Simulation summary

Task: estimate the DFT (PBEsol) result for the (110) surface of tetragonal WSi2 (space group I4/mmm) (9.1 Å film).
Answer: work function Φ 4.42 eV
As measured, WSi2 (I4/mmm) has a work function of 4.62 eV.

Task: estimate the PET-MAD-S 1.6 (machine-learned potential) result for N substituting for C (NC) in Hf2CH (space group R-3m, rhombohedral) (1 in every 7 substituted).
Answer: ΔE_sub -1.27 eV